Within HSE06, a Ga-for-Al substitution neighboring a Ca-for-Al substitution in aluminum nitride (AlN) (charge +1, spin 1, about C1 symmetry, nucleus: Al with 4 N at 1.86 to 1.91 Å, 5.27 Å from the atom with the most spin) (remark: the isotropic part lacks core polarization) is found to have a ²⁷Al Fermi contact coupling A_iso of -12.7 MHz and a ²⁷Al anisotropic hyperfine constant b (A∥ = a + 2b) of 0.49 MHz.
Within HSE06, a Co-for-Al substitution in sapphire (aluminum oxide) (charge -2, spin 1, about C3 symmetry, nucleus: Al with 6 O at 1.80 to 2.08 Å, 2.72 Å from the atom with the most spin, mean of 3 alike) (remark: the isotropic part lacks core polarization) is found to have a ²⁷Al Fermi contact coupling A_iso of -0.96 MHz and a ²⁷Al anisotropic hyperfine constant b (A∥ = a + 2b) of 0.92 MHz.